Simulation summary

CoNi5 (P4/mmm, No. 123), +0.8% uniaxial deformation along [110] | HSE03 (remark: doubtful: the cell isn't fully relaxed) | theoretical electronic band gap: 0.00 eV